1. MgAgF3 (space group R-3): DFT (PBEsol) enthalpy of formation -2.4 eV atom⁻¹
2. Pb3Si (space group Pmma): r2SCAN meta-GGA density of electronic states g(E) within roughly 0.2 eV on either side of the Fermi level 0.243 states/eV per atom
3. Fr2MnCl6 (space group Fm-3m): DFT (PBEsol) V/N 30 Å³ per atom
4. rhombohedral Sn2ZrN4 (space group R3m, rhombohedral): HSEsol calculated energy band gap 2.0 eV